DFT results

RhFeSb4 (001) in P-1 was studied in RPBE, where its Ead of H using RPBE equals -0.04 eV, its RPBE adsorption energy of OH equals 0.27 eV and its RPBE adsorption energy difference ΔE_H − ΔE_OH equals -0.31 eV.